Simulation summary

formula, symmetry, case, method, remark, result
Mg7 Sb1, "P6̄m2, hexagonal", -, r2SCAN, -, heat of formation -0.07 eV per atom
Ta2WAl, Fm-3m, -, rev-vdW-DF2, -, atomic volume 16.8 Å3/atom
Ge4 S2 Se1 Te1, "C2/m, monoclinic", -, HSE06, doubtful, mh* (harmonic average over directions) 0.044 m_0
P1 Se1 Ta1, "Immm, orthorhombic", -, BEEF-vdW, -, calculated Eg 0.00 eV
FeMn2Pt2Ni4, Immm, -, PBEsol, not the ground state, magnetization M 1.11 μB/atom
Ag1 As1 Eu4, "Cmmm, orthorhombic", -, r2SCAN+D3(BJ), -, B0 27 GPa
Au2 Se3 Si1, "Cmc2₁, orthorhombic", cell parameters taken from Au₂SiS₃, HSE06+D3, without LO-TO splitting, top zone-centre optical mode 469 1/cm
Br1 F3 Pd1 Rb2, "Amm2, orthorhombic", -, HSE06, -, a-axis length 3.911 Å; lattice parameter b 10.33 Å; cell length c 8.245 Å; density ρ 4.128 g/cm³; average nearest-neighbor distance 2.296 Å; mean nearest-neighbour (NN) separation for fluorine 1.981 Å